Computed values

Crystal & Symmetry & System & Theory & Remark & Result & observed \\
\hline
intermetallic HfZrV10 & C2/m, #12 & +1.6% biaxial strain parallel to (001), zero out-of-plane strain & DFT (LDA) & - & average DOS within approximately ±0.4 eV of the Fermi level 1.688 states/eV per atom & - \\
ScVO2Cl2 & Pmm2, #25 & - & DFT (LDA) & - & average DOS within approximately ±0.4 eV of the Fermi level 0.450 states/eV per atom; spin polarisation of the electronic states near the Fermi level 99.99 %; largest local spin magnetic moment μ_spin 2.093 μ_B & - \\
Li2PdIn & F-43m & - & DFT-PBEsol & - & average DOS within approximately ±0.2 eV of the Fermi level 0.371 states/eV per atom; mean Fermi velocity ⟨v_F⟩ 8.840 10⁵ m/s; polycrystalline shear modulus in the Voigt-Reuss-Hill approximation 22.45 GPa; Young's modulus (Voigt–Reuss–Hill average) 60.70 GPa; C11 78.71 GPa; C12 62.91 GPa & - \\
Cs2KMoBrF5 & I4mm, #107 & +3% biaxial strain parallel to (001), zero out-of-plane strain & GAM & - & largest local spin magnetic moment μ_spin 2.636 μ_B; energy relative to the unstrained structure 5.496 meV/atom; average in-plane stress (σ_xx + σ_yy)/2 (tensile > 0) 1.292 GPa & - \\
TiOsP (titanium osmium phosphide) & P-62m, #189 & - & TM & - & computed electronic band gap 0.00 eV & band gap = 0 eV (C22 (Fe2P type), a metal, no gap) \\
YRu2SiP & I4mm, #107 & using the YFe2SiP cell parameters & DFT (r2SCAN) & without LO-TO splitting & ω_max(Γ) 503 cm-1 & - \\
Mg2Cd3Te5 & R3m & -2% biaxial strain in the (10-10) plane & PET-OMat-S+D3(BJ) (machine-learned potential) & - & average volume per atom 33.4 A^3/atom & - \\
BaAs2 & C2/c & - & DFT (r2SCAN) & - & mean first-shell distance at the As site 2.514 angstrom & - \\
intermetallic Sc6Zn2AlIn3 & I4mm, #107 & - & PET-MAD-S 1.6 (machine-learned potential) & - & transverse sound velocity v_t of the polycrystalline aggregate 2.427 km/s; elastic Debye temperature θ_D 294.6 K & - \\
Al4NAs2P & I-4, #82 & - & PET-OMAD-S (machine-learned potential) & - & C44 59.58 GPa; Poisson's ratio (Voigt–Reuss–Hill average) 0.295; empirically estimated Vickers hardness 6.713 GPa; v_L (polycrystal) 6.676 km/s; transverse sound velocity v_t of the polycrystalline aggregate 3.599 km/s; elastic Debye temperature θ_D 453.8 K & - \\
intermetallic WRh4 & I4/mmm, #139 & - & LAK & - & average volume per atom 14.9 A^3/atom & - \\
Cs5AuO2Se & P4/mmm, #123 & - & hybrid DFT (HSE06) & - & computed electronic band gap 2.29 eV & - \\
intermetallic CdIr2Sn2 & P-3m1, #164 & +3% biaxial strain parallel to (0001), zero out-of-plane strain & DFT (r2SCAN) & - & lowest zone-center optical phonon frequency (negative if imaginary) 58.61 cm-1 & - \\
Ag4HClBr2 & P2/m, #10 & - & r²SCAN+D4 & - & average volume per atom 19.4 A^3/atom & - \\
PbAg2S2 (lead silver sulfide) & P-3m1, #164 & - & DFT (r2SCAN) & - & average volume per atom 22.3 A^3/atom & - \\
CsPbIrH6 (cesium lead iridium hydride) & P3m1, #156 & - & PET-OMAD-S (machine-learned potential) & - & E_form -0.20 eV atom⁻¹ & - \\